Calculated properties

According to optB88-vdW//rev-vdW-DF2, Cl loss from adsorbed SiCl2 to give SiCl* and Cl* on the Co/Si termination of CoSi(100) after preadsorption of 10.2 O atoms nm⁻² (1.17 nm² of surface per periodic cell) (remark: the same calculation in rev-vdW-DF2 missed its lab check on clean surfaces' barriers; the saddle has no imaginary mode on a rigid slab; the surface itself rearranges; counts from the reactant's rearranged layer; may include a further rebuilding of the surface; any barrier to entering the layer is left out; the top lies below the separated reactants or products) has an E_TS − E(gas-phase reactant) of -2.28 eV.
According to rev-vdW-DF2, the reaction Ru(hfac)2(CO)2* → Ru(CF3C(O)CC(CF3)O)(hfac)(CO)2* + H* on Ru(0001) precovered with 5.0 H per nm² (1.59 nm² cell, hfac: hexafluoroacetylacetonate) (remark: the search may have missed a lower arrangement of the layer) has a C-H separation at the saddle point for the dissociating bond of 1.71 Å, an imaginary frequency of the transition state (magnitude, rigid slab) of 902 1/cm, a net adsorbate charge at the transition state from Bader analysis of -1.95 e and a ZPE difference between transition state and initial state of -0.18 eV.
At the HSE06 on r2SCAN geometries level, densified a-SiO2 with one extra Ni atom (total charge -1, E_F halfway between the band edges, sample mean over cells with the metal at each cell's lowest-energy site) (remark: not checked against measurements; the glass is a bond-switching model) shows a formation energy with μ_Ni set to the energy of an isolated Ni atom of 0.86 eV.
At the HSE06 on r2SCAN geometries level, a Ga atom (bonded to 5 O; to 4 O without the defect; 3.88 Å from the defect) at interstitial H (charge -1; as H on metal; nearest metals Ga at 1.5 Å, Zn at 2.1 Å, Ga at 2.7 Å, Zn at 2.9 Å and Ga at 3.1 Å) in amorphous Ga-Zn oxide (Ga:Zn = 1:1) (remark: such values missed their lab check; a learned potential made the glass; usually not the lowest form at this charge; includes a lasting rearrangement of the glass) shows a ⁷¹Ga QCC (C_Q) of -12.2 MHz.
According to rev-vdW-DF2, the band of the symmetric Mo-O stretch of O bonded to Hf and Mo (one mode per cell) at the reacting site after the step O-H* + MoO2Cl2 → O-MoO2Cl* + HCl on hydroxylated m-HfO2(-111) surface (OH coverage: 2.3 nm⁻² terminal, 2.3 nm⁻² bridging) (cell covering 1.3 square nanometres) (remark: the product may have lower forms) has a mean bond distance of the stretching bonds of 1.770 Å.
According to RPBE//rev-vdW-DF2, the reaction CH3C(CH2)CH2* → tmm* + H* on Al/Ru-terminated RuAl(110) (tmm: trimethylenemethane) (remark: a stray imaginary mode, so a lower structure may lie near) has an intrinsic activation energy of the surface step, from the adsorbed reactant of 0.70 eV.
At the r2SCAN+rVV10 level, zinc blende ZnO with Li on 25% of the cation sites and Al on 25% of the cation sites (stress-free, one quasi-random Zn24Li12Al12O48 cell) shows an O effective coordination number of 3.6 and an average first-shell bond length of O of 1.881 Å.
According to r2SCAN+rVV10, nonstoichiometric perovskite BaZrO3 missing 1 Ba and 1 O per 8-formula-unit supercell (putative ground state (lowest found), stress-free, Amm2) (remark: not checked against measurements) has an O character of the VBM of 0.99, a zirconium character of the conduction-band-edge states of 0.52, an oxygen character of the conduction-band-edge states of 0.34 and a barium character of the conduction-band-edge states of 0.13.